Cu4Ge2SSe5 in P1, No. 1 / SevenNet-0+D3(BJ) (machine-learned potential) / E_f -0.23 eV per atom
MgO8Si2Zn3 in Imm2, No. 44, neutral oxygen-site vacancy (next to 1 Mg, 2 Si and 1 Zn), 28-atom cell / evGW0@r2SCAN / calculated largest Eg near the Fermi energy 3.837 eV / calculated ε(lowest unoccupied) − ε(highest occupied) 3.837 eV
BrMgSbTe2 in C2/m, No. 12 / GAM / mean atomic volume 36.0 Å³/atom
Co3IrNb2 in P63/mmc, No. 194, (10-10) surface, 12.3 Å film / DFT (PBEsol) / E_vac − EF 4.31 eV
NbSi4Ti in C2/m, No. 12, (001) surface, 14.3 Å film / rVV10 / E_vac − EF 4.52 eV
La3MoO6 in R-3, No. 148, neutral hydrogen at an interstitial site, 40-atom cell, from the pure elements / mBEEF (remark: not the ground state; doubtful: it includes the strain energy of another functional's geometry) / E_f 0.47 eV
AgAs2CuIn4Te4 in C222, No. 21 / r2SCAN meta-GGA / mean atomic volume 30.9 Å³/atom
AsCu3Te4 in Pmn21, No. 31, lead substitutional on arsenic, 1 in 4 / r2SCAN+SOC (remark: doubtful: it includes the strain energy of another functional's geometry) / substitution energy E_sub -0.52 eV
Mn2VGeN in I4/mcm / BEEF-vdW (remark: doubtful) / mean atomic volume 11.5 Å³/atom
Ba2GaIn3O8 in R-3m, No. 166 / r2SCAN+D4 (remark: doubtful: it includes the strain energy of another functional's geometry) / E_f -2.18 eV per atom
CN7Zr8 in P4/mmm, No. 123, neutral nitrogen-site vacancy (site 1 of 4), 32-atom cell, from the pure elements / r2SCAN meta-GGA / E_f 3.71 eV
Ag2CdSiS4 in Pmn21, As substituting for Cd, 1 in 4 / r2SCAN+D3(BJ) / total magnetization of the cell 1 Bohr magnetons / maximum local spin moment 0.280 Bohr magnetons